First-principles data

Crystal, Space group, Functional, Result
EuFe2Si2, I4/mmm, r2SCAN, electric field gradient Vzz at Si 2.47 ×10²¹ V/m²; EFG asymmetry parameter η at the Si site 0.04
Tl3PaI2Br6, C2/m, r2SCAN+rVV10, electric field gradient Vzz at I 8.31 ×10²¹ V/m²; EFG asymmetry parameter η at the I site 0.08; magnitude of the I quadrupole coupling constant 138 MHz; highest I NQR frequency 41.4 MHz
monoclinic Ba2GaSn2, C2/m, r2SCAN, electric field gradient Vzz at Ga -1.22 ×10²¹ V/m²; EFG asymmetry parameter η at the Ga site 0.97; magnitude of the Ga quadrupole coupling constant 5.04 MHz; highest Ga NQR frequency 2.89 MHz
NaGdCu6O8, Pm-3, r2SCAN+U, electric field gradient Vzz at O -9.74 ×10²¹ V/m²; EFG asymmetry parameter η at the O site 0.15; magnitude of the O quadrupole coupling constant 6.03 MHz; highest O NQR frequency 1.80 MHz